Simulation summary

| compound | space group | case | theory | remark | E_form [eV] |
|---|---|---|---|---|---|
| Cs2NbClI5 | I4mm | neutral I vacancy (site 1 of 2), 36-atom cell, from the pure elements | DFT (LDA) | doubtful: it includes the strain energy of another functional's geometry | 2.12 |
| tetragonal Rh5Ni2 | I4/mmm | neutral Rh vacancy (V_Rh) (site 3 of 3), 35-atom cell, Ni-rich | DFT-PBEsol | - | 2.05 |
| LiH3Se2O6 | P1 | neutral H vacancy (site 2 of 3), 72-atom cell, from the pure elements | DFT-PBEsol | doubtful: it relaxed to a cell whose proportions differ from the given one's by over 8% | 2.82 |
| Ga6N2P3As | P3m1 | neutral N vacancy (site 1 of 2), 36-atom cell, from the pure elements | TM | doubtful: it includes the strain energy of another functional's geometry | 1.25 |